[r²SCAN+rVV10] 2H-MoTe2 (P63/mmc), point defect Na_Mo (remark: the spin is unsure): unpaired electron count at charge +1 = 0.0, unpaired electron count at charge -2 = 3, local magnetic moment on the Na atom in charge state -2, within its PAW sphere = 0.00 Bohr magnetons
[r2SCAN] YAG (Al5Y3O12) (Ia-3d), point defect Co_Y: unpaired electron count at charge 0 = 4, unpaired electron count at charge -1 = 3, unpaired electron count at charge -2 = 2, local magnetic moment on the Co atom in charge state 0, within its PAW sphere = 3.00 Bohr magnetons, local magnetic moment on the Co atom in charge state -1, within its PAW sphere = 2.70 Bohr magnetons, local magnetic moment on the Co atom in charge state -2, within its PAW sphere = 1.95 Bohr magnetons
[r²SCAN+rVV10] MgZnSe2 (P-4m2), Ta on Zn's site, an ordered alloy (remark: the spin is unsure): unpaired electron count at charge +3 = 0.0, unpaired electron count at charge +2 = 1, unpaired electron count at charge +1 = 2, unpaired electron count at charge 0 = 3, unpaired electron count at charge -1 = 2, local magnetic moment on the Ta atom in charge state +2, within its PAW sphere = 0.66 Bohr magnetons
[r2SCAN] zircon-type ZrSiO4, point defect Be_Zr: unpaired electron count at charge +2 = 0.0, unpaired electron count at charge -1 = 1, unpaired electron count at charge -2 = 0.0
[r2SCAN] zinc-blende ZnS (F-43m), Mn on Zn's site: unpaired electron count at charge 0 = 5, local magnetic moment on the Mn atom in charge state 0, within its PAW sphere = 4.35 Bohr magnetons
[r²SCAN+rVV10] BiSbTe3 (P2/m), point defect Mo_Sb, atomically ordered alloy (remark: the spin is unsure): unpaired electron count at charge 0 = 3, local magnetic moment on the Mo atom in charge state 0, within its PAW sphere = 2.49 Bohr magnetons
[r2SCAN] ferroelectric LiNbO3 (R3c), interstitial K (remark: a lower state may be missing): unpaired electron count at charge 0 = 1
[r²SCAN+rVV10] ordered GeSe0.75S0.25 (P-1), point defect Ru_i, atomically ordered alloy (remark: the spin is unsure; a lower state may be missing): unpaired electron count at charge +2 = 0.0, unpaired electron count at charge +1 = 1, unpaired electron count at charge -1 = 1, unpaired electron count at charge -2 = 0.0, local magnetic moment on the Ru atom in charge state +1, within its PAW sphere = 0.29 Bohr magnetons, local magnetic moment on the Ru atom in charge state -1, within its PAW sphere = 0.24 Bohr magnetons
[r2SCAN] ferroelectric TaLiO3 (R3c), point defect Cu_i (remark: the spin is unsure; a lower state may be missing; the guest may have taken a host atom's site): unpaired electron count at charge +3 = 2, unpaired electron count at charge +2 = 1, unpaired electron count at charge +1 = 0.0, local magnetic moment on the Cu atom in charge state +3, within its PAW sphere = 0.94 Bohr magnetons, local magnetic moment on the Cu atom in charge state +2, within its PAW sphere = 0.68 Bohr magnetons
[r2SCAN] ordered Ga0.75Al0.25P (P-43m), point defect Bi_Ga, atomically ordered alloy: unpaired electron count at charge +2 = 0.0, unpaired electron count at charge +1 = 1, unpaired electron count at charge 0 = 0.0, local magnetic moment on the Bi atom in charge state +1, within its PAW sphere = 0.00 Bohr magnetons
[r²SCAN+rVV10] rock salt PbSe, point defect Ru_Pb (remark: the spin is unsure): unpaired electron count at charge +3 = 3, unpaired electron count at charge +2 = 2, unpaired electron count at charge +1 = 1, unpaired electron count at charge 0 = 0.0, local magnetic moment on the Ru atom in charge state +3, within its PAW sphere = 1.46 Bohr magnetons, local magnetic moment on the Ru atom in charge state +2, within its PAW sphere = 1.15 Bohr magnetons
[r2SCAN] Al7BN8 (Cm), interstitial K, an ordered alloy (remark: a lower state may be missing; the guest may have taken a host atom's site): unpaired electron count at charge 0 = 1, local magnetic moment on the K atom in charge state 0, within its PAW sphere = 0.00 Bohr magnetons